Simulation summary

At the r2SCAN+D3(BJ)-ATM level, a neutral Te-on-In antisite (6-fold site) in In3Te4 (Fd-3m) (28-atom cell, In-rich) (remark: doubtful: it includes the strain energy of another functional's geometry) shows a formation energy of 2.66 eV. At the PBE level, a neutral As antisite on the Al site (site 1 of 3) in Ga3Al3P4As2 (Pmm2, No. 25) (24-atom cell, chemical potentials of the pure elements) shows a formation energy of 2.52 eV. According to LDA, neutral interstitial Ga in ordered In0.2Ga0.8N (I-4, No. 82) (30-atom cell, chemical potentials of the pure elements) (remark: doubtful: it includes the strain energy of another functional's geometry) has a formation energy of 7.03 eV. At the PET-OMat-S (machine-learned potential) level, a neutral Al antisite on the As site in AlBNAs (Cm, No. 8) ((10-10) biaxial strain ε = -1.5% (indexed on the ordered crystal's axes), 36 atoms per cell, elemental reference states) shows a formation energy of 2.60 eV. At the PET-OMat-S (machine-learned potential) level, the neutral Si vacancy in Ge2SiN4 (I-42d, No. 122) (28-atom cell, chemical potentials of the pure elements) shows a formation energy of 10.08 eV. At the r2SCAN level, a neutral Si antisite on the W site in VWGe2Si2 (Amm2, No. 38) (36-atom cell, chemical potentials of the pure elements) shows a formation energy of 3.88 eV. At the PBEsol level, a neutral Ta vacancy (3-fold site) in TaMoN2 (P3) (36-atom cell, from the pure elements) shows a formation energy of 2.36 eV. At the PBEsol level, a neutral Zr antisite on the Hf site in Hf2ZrSnO8 (Fmm2, No. 42) (24-atom cell, chemical potentials of the pure elements) (remark: doubtful: it relaxed to a cell whose proportions differ from the given one's by over 8%) shows a formation energy of 0.29 eV. According to WC, the neutral Pt vacancy in PtNiSi2 (P4mm, No. 99) (32-atom cell, chemical potentials of the pure elements) (remark: doubtful: it includes the strain energy of another functional's geometry) has a formation energy of 1.85 eV. At the MACE-MPA-0+D3(BJ) (machine-learned potential) level, the neutral Ag vacancy in AgCuGa2Se4 (I-4, No. 82) (32-atom cell, chemical potentials of the pure elements) shows a formation energy of 0.16 eV. At the MACE-MPA-0 (machine-learned potential) level, the neutral Zn vacancy (site 3 of 3) in 6H-ZnS (36-atom supercell, S-rich conditions) shows a formation energy of 2.32 eV. At the LDA level, a neutral Cd vacancy in stannite Cu2CdSnS4 (I-42m) (32-atom cell, from the pure elements) (remark: doubtful: it includes the strain energy of another functional's geometry) shows a formation energy of 2.55 eV. At the r2SCAN level, the neutral Sn vacancy in Zr2CSn MAX phase (P63/mmc, No. 194) (32-atom cell, chemical potentials of the pure elements) shows a formation energy of 2.35 eV. According to PET-OMat-S (machine-learned potential), a neutral H interstitial in MoN (P63/mmc) (32-atom cell, Mo-rich) has a formation energy of 1.81 eV. At the BLYP level, the neutral P vacancy in SrSnP (P4/nmm, No. 129) (24-atom cell, chemical potentials of the pure elements) (remark: doubtful: it includes the strain energy of another functional's geometry) shows a formation energy of 1.11 eV. At the PBEsol+D3(BJ) level, the neutral H interstitial in In2GaN3 (P3m1, No. 156) (36-atom cell, chemical potentials of the pure elements) (remark: doubtful: it includes the strain energy of another functional's geometry) shows a formation energy of 0.75 eV.